crystal, symmetry, theory, remark, result
InAlPSb, P2221, r2SCAN meta-GGA, -, polycrystalline longitudinal sound velocity 4.850 km s⁻¹; polycrystalline shear wave velocity 2.708 km s⁻¹; elastic-constant Debye temperature TD 298.2 K
BiGa2AlN4, I-4, DFT-LDA, doubtful: it includes the strain energy of another functional's geometry, E_form -0.44 eV/atom